[r²SCAN+rVV10 with HSE06 band edges] cubic CdTe(110) on cubic Na2O(110): ΔEv (film relative to the substrate) = 1.08 eV, ΔEc (film relative to the substrate) = -1.22 eV
[r²SCAN] Ni6SnSi (#123): shear elastic modulus = 95 GPa, elastic modulus = 246 GPa
[r²SCAN+rVV10] film of tetragonal In(101) on trigonal Ti2O(01-11): work of interfacial separation = 1.97 J/m^2, closest atomic contact across the interface = 2.78 Å, work function difference (film minus the substrate) = 0.436 eV
[r²SCAN+rVV10 with HSE06 band edges] P-3m1 NiTe2(0001) on I-42d ZnCN2(110) (remark: this method failed a lab check: a barrier's change between two metals on one substrate): n-type Schottky barrier = 3.05 eV, p-type Schottky barrier = 1.87 eV
[r²SCAN+rVV10 with HSE06 band edges] cubic HfN(100)/SiO2(110) [I-42d] interface (remark: this method failed a lab check: a barrier's change between two metals on one substrate): n-type Schottky barrier = 2.21 eV, p-type Schottky barrier = 5.62 eV
[r²SCAN+rVV10] film of cubic InTe(110) on orthorhombic KAuO2(010), fit 2: closest atomic contact across the interface = 3.43 Å, interface dipole barrier = 1.54 eV
[r²SCAN+rVV10] film of cubic Nb3Te(110) on monoclinic Ta2O5(100): closest atomic contact across the interface = 2.12 Å, interface dipole barrier = -0.907 eV
[r²SCAN+rVV10] film of triclinic Mg2V2O7(001) on monoclinic Zn2V2O7(110): work of interfacial separation = 1.50 J/m^2, closest atomic contact across the interface = 2.05 Å, interface dipole barrier = -0.158 eV
[HSE06 + spin-orbit coupling] interface of Ge with ZnS1−xSex (x = 0.625), strained to Ge (110): ΔEv (first layer relative to the second layer) = 1.69 eV, calculated band gap of the first layer = 0.716 eV, calculated band gap of the second layer = 2.41 eV
[a dielectric-dependent hybrid + spin-orbit coupling] interface of LaGaO3 with LaAlxY1−xO3 (x = 0.75), strained to NdGaO3 (001): ΔEv (first layer relative to the second layer) = -0.142 eV, calculated band gap of the first layer = 5.95 eV, calculated band gap of the second layer = 6.23 eV
[r²SCAN] ferroelectric PbBi2Nb2O9: net magnetization = 0.0 μ_B/atom
[r²SCAN+rVV10 with HSE06 band edges] cubic Y2O3(110) on orthorhombic YAlO3(100), fit 2: ΔEv (film relative to the substrate) = 0.584 eV, ΔEc (film relative to the substrate) = -1.09 eV